Calculated properties

* amorphous SiO2 surface at a coverage of 4.1 Si-CH3 groups per nm², C atom (in C7H6O; bonded to H, O and C, and to C of the surface) of reacted benzaldehyde (turned into C8H9O (with CH3 from the slab, on Si)), coverage 0.69 per nm²: HSE06 ΔSCF on r2SCAN+rVV10 geometries (remark: its lab check passed, but had no case like this; one small patch, and a learned potential made the glass; other products may be lower) C 1s XPS binding energy referred to the vacuum level of the surface before adsorption and calibrated to a single measured peak 291.23 eV